Computed values

| formula | symmetry | case | method | remark | result |
|---|---|---|---|---|---|
| δ-HfN | - | neutral N interstitial (N_i), 32-atom cell, N-rich | PBE+rVV10L | doubtful: it includes the strain energy of another functional's geometry | formation enthalpy 2.5 eV |
| Ga2ScN3 | Cm | - | r2SCAN+D3(BJ) | - | modulus of rigidity (Hill average) 73.53 GPa; Young's modulus (Voigt–Reuss–Hill average) 193.6 GPa; highest zone-center phonon frequency of the computed cell 724.4 cm^-1; ν (Hill average) 0.317; polycrystalline longitudinal sound velocity 7.316 km s⁻¹; isotropic aggregate V_S 3.790 km s⁻¹ |
| BiSbAsPO10 | P1, no. 1 | - | BLYP | - | calculated E_g 1.2 eV |
| In2AlSc3N6 | P31m, no. 157 | neutral Sc-site vacancy (V_Sc), 36-atom cell | HSE06 | - | calculated energy separation between the highest filled and lowest empty states 0.659 eV; net spin magnetization integrated over the cell 3 μB; largest single-site spin moment (m_max) 0.586 μB |